Calculated properties

crystal; space group; functional; computed minimum direct band gap [eV]
HgCsSbTe3; Pbca; r2SCAN meta-GGA; 1.44